First-principles data

Ta$_{3}$Nb$_{6}$Pt (P2$_{1}$/m, No. 11) by r2SCAN => formation energy per atom -0.17 eV atom⁻¹
Cs3Re2OF10 (I4/mmm) by r2SCAN => formation energy per atom -2.69 eV atom⁻¹
RbYFeBr$_{6}$ (C2, No. 5) by r2SCAN+U+rVV10 => formation energy per atom -1.66 eV atom⁻¹
K$_{2}$NpI$_{2}$Cl$_{4}$ (C2/m, No. 12) by r2SCAN+rVV10 => formation energy per atom -1.98 eV atom⁻¹